Computed values

HSEsol gives a 2D form of ordered Sn₀.₅Ge₀.₅Se₂ (-2.4% biaxial strain in its plane) (remark: doubtful: the step to a band edge, which was taken from another method's bands, may not hold here) an electron affinity of 5.30 eV.